DFT results

| Crystal | Case | Theory | Remark | Result |
|---|---|---|---|---|
| (0001) face of beta-Si3N4 bearing 6.0 NH2 and 6.0 NH species per square nanometre | Cl atom (bonded to Zr; accepting an H bond from N; one of 3 alike) of intact adsorbed ZrCl4, adsorbate coverage of 0.67 per nm² | r²SCAN on r²SCAN+rVV10 geometries | - | Cl Bader charge (ground state) -0.64 e; q_Bader(Cl) with the core hole (hole charge included) 0.06 e; adsorbate Bader electron gain in the core-hole state (overstates charge transfer) 0.11; peak-to-peak variation of the initial-state chlorine 2p3/2 shift among like atoms 0.13 eV |
| SiO2 (amorphous, dried, strained and exposed Si, free OH: 1.4/nm²) | Cl atom (bonded to Mo; Cl-Mo 2.24 Å) of intact adsorbed MoOCl4, adsorbate coverage of 0.69 per nm² | r²SCAN on r²SCAN+rVV10 geometries | one small patch, and a learned potential made the glass; the surface is metastable, as it has a lower form; at best metastable, as a reacted form is lower; less sure, as electrons probably drifted into a level that the hole pulls down | q_Bader(Cl) with the core hole (hole charge included) 0.14 e; adsorbate Bader electron gain in the core-hole state (overstates charge transfer) 0.19 |
| bare Si(100), with buckled dimers (p(2×2)) | Cl atom (bonded to Si of the surface; one of 2 alike) of intact adsorbed InCl3, coverage 0.85 per nm² | r²SCAN on r²SCAN+rVV10 geometries | partly dissociated, with a bond stretched by over 18%; at best metastable, as a reacted form is lower | Cl Bader charge (ground state) -0.74 e; q_Bader(Cl) with the core hole (hole charge included) -0.05 e; adsorbate Bader electron gain in the core-hole state (overstates charge transfer) 0.29 |
| bare α-Al2O3 (0001) substrate | Cl atom (bonded to Al of the surface) of the adsorbed product of the step MoCl5 → MoCl4* + Cl*, adsorbate coverage of 0.73 per nm² | r²SCAN on r²SCAN+rVV10 geometries | the product may have lower forms | Cl Bader charge (ground state) -0.81 e; q_Bader(Cl) with the core hole (hole charge included) 0.02 e; adsorbate Bader electron gain in the core-hole state (overstates charge transfer) 0.19 |
| clean m-HfO2(001) | Cl atom (bonded to Mo) of intact adsorbed MoO2Cl2, adsorbate coverage of 0.95 per nm² | r²SCAN on r²SCAN+rVV10 geometries | the surface is metastable, as it has a lower form; partly dissociated, with a bond stretched by over 18%; at best metastable, as a reacted form is lower; a bond of the surface opens | Cl Bader charge (ground state) -0.44 e; q_Bader(Cl) with the core hole (hole charge included) 0.13 e; adsorbate Bader electron gain in the core-hole state (overstates charge transfer) 0.29 |
| bare (0001)-oriented ruthenium surface | Cl atom (in Cl3MoO; bonded to Mo, and to 2 Ru of the surface; one of 2 alike) of the adsorbed product of the step MoOCl4 → MoOCl3* + Cl*, adsorbate coverage of 0.99 per nm² | r²SCAN on r²SCAN+rVV10 geometries | the product may have lower forms | Cl Bader charge (ground state) -0.56 e; q_Bader(Cl) with the core hole (hole charge included) -0.05 e; adsorbate Bader electron gain in the core-hole state (overstates charge transfer) 0.66; peak-to-peak variation of the initial-state chlorine 2p3/2 shift among like atoms 0.24 eV |